Calculated properties

1. clean Ru(0001), reaction [C4H9S]* + AlEt3 → Et* + [C4H9S]AlEt2 (AlEt3 = triethylaluminium) at a full inhibitor layer of butanethiol (bound by BuSH → C4H9S* + ½ H2; 5.7 per nm²), slab cell with a surface area of 1.57 nm²: rev-vdW-DF2//r2SCAN+rVV10 (remark: not checked against measurements; from a constrained structure, not a true saddle) E<sub>TS</sub> relative to the separated reactants 3.12 eV, ΔE‡ (from the adsorbed state) 3.60 eV